Computed values

Within r²SCAN, Mn6Ga2C [No. 123] is found to have a gallium site moment of -0.08 μ_B and a carbon site moment of -0.23 μ_B.
Within r2SCAN+U, KZn2NpCl8 [No. 148] is found to have a neptunium site moment of 3.72 μ_B.
Within r²SCAN, Ta3MnAl2C [No. 227] is found to have a 5d-projected local density of states at the Fermi level per eV per tantalum atom of 0.37, a 3d-projected local density of states at the Fermi level per eV per manganese atom of 0.51, a 3p-projected local density of states at the Fermi level per eV per aluminum atom of 0.071 and a 2p-projected local density of states at the Fermi level per eV per carbon atom of 0.056.
Within r²SCAN, Cu2ZnSi [No. 166] is found to have a plasma frequency ωp of 6.53 eV, a root-mean-square Fermi velocity of 9.10 ×10⁵ m/s, a ρ0 × λ of 11.1 ×10⁻¹⁶ Ω m², a ħω_p,min of 6.07 eV, a maximum plasma energy ħω_p of 6.75 eV and a product of resistivity and electron mean free path along the most favourable axis of 10.5 ×10⁻¹⁶ Ω m².
Within r²SCAN, ordered CaZr0.5Ti0.5GeO5 [No. 2] is found to have a B/G of 1.88, a longitudinal acoustic velocity of 6.86 km/s, a shear-wave speed cs of 3.83 km/s, an average sound speed v_avg of 4.26 km/s, a TD of 545 K and a theoretical minimum κL of 1.5 W m-1 K-1.
Cs2Pd3USe6 [Fmmm] was studied in r2SCAN+rVV10 shifted to the HSE06 gap, where its long-wavelength limit of the optical refractive index n∞ equals 2.63, its electronic dielectric constant equals 6.89, its n at 589 nm equals 2.85, its long-wavelength Δn equals 0.220, its birefringence at 589 nm equals 0.265 and its threshold energy for direct absorption of 1 per micrometer equals 1.67 eV.
Within r²SCAN, ZrNiRhIr [No. 47] is found to have a mean Bader charge on zirconium atoms of 1.75 e, a mean Bader charge on nickel atoms of -0.13 e, a mean Bader charge on rhodium atoms of -0.62 e and a mean Bader charge on iridium atoms of -1.00 e.
fluoride garnet Na1.5Li1.5InF6 was studied in r²SCAN, where its n(In 5s) per atom summed over filled states equals 0.4, its centre of gravity of the occupied In 5s states with respect to the top of the valence band equals -3.63 eV, its n(In 5p) per atom summed over filled states equals 0.5, its centre of gravity of the occupied In 5p states with respect to the top of the valence band equals -2.09 eV, its n(F 2p) per atom summed over filled states equals 5.7 and its centre of gravity of the occupied F 2p states with respect to the top of the valence band equals -1.02 eV.
Within r2SCAN+U, MgVSiO5 [No. 1] is found to have a 45 component of the elastic stiffness tensor in Voigt notation of 5.8 GPa, a 46 component of the elastic stiffness tensor in Voigt notation of -0.8 GPa and a 56 component of the elastic stiffness tensor in Voigt notation of 22.2 GPa.
Within r²SCAN, Hf2Co3Ni [No. 166] is found to have an average Bader volume of Hf of 13.7 Å^3, an average Bader volume of Co of 13.5 Å^3 and an average Bader volume of Ni of 14.0 Å^3.
Within r²SCAN, Ag3Zn4Al2 [No. 12] is found to have a plasma frequency ωp of 7.80 eV, a root-mean-square Fermi velocity of 11.6 ×10⁵ m/s, a ρ0 × λ of 9.84 ×10⁻¹⁶ Ω m², a ħω_p,min of 6.38 eV, a maximum plasma energy ħω_p of 8.59 eV and a product of resistivity and electron mean free path along the most favourable axis of 7.97 ×10⁻¹⁶ Ω m².
Na2NdHoO4 [No. 119] was studied in r2SCAN shifted to the HSE06 gap, where its long-wavelength limit of the optical refractive index n∞ equals 1.85, its electronic dielectric constant equals 3.40, its n at 589 nm equals 1.88, its long-wavelength Δn equals 0.028, its birefringence at 589 nm equals 0.030 and its Vd equals 38.